Calculations on CaMgLuWO6 [Cm] with HSE06 yield an E_form of -2.69 eV/atom.

With r2SCAN, we obtain for KLiMgS2 [I-4m2] an E_form of -1.57 eV/atom.

With GAM, we obtain for bismuth tantalate [I41/a] an E_form of -1.95 eV/atom.

With HSE06, we obtain for Tl2NaIrF6 [Fm-3m] an E_form of -2.00 eV/atom.

Calculations on RuPdSi2 [Pmc21] with r2SCAN+rVV10 yield an E_form of -0.62 eV/atom.

With PBEsol, we obtain for SnSTe [F-43m] an E_form of -0.25 eV/atom.

With HSE06, we obtain for BaAg2SiSe4 [I222] an E_form of -0.93 eV/atom.

With HSE06, we obtain for PdGa2 [Fm-3m] an E_form of -0.54 eV/atom.

Calculations on Cd5SSe2Te2 [R3m] with PBEsol yield an E_form of -0.38 eV/atom.

Calculations on PbSi2Ge [Cm] with PBEsol yield an E_form of 0.27 eV/atom.

Calculations on Cu2SiSe3 [Cc] with HSE06 yield an E_form of -0.43 eV/atom.

With HSE06, we obtain for Ge2Sn [P4/nmm] (remark: doubtful: it includes the strain energy of another functional's geometry) an E_form of 0.37 eV/atom.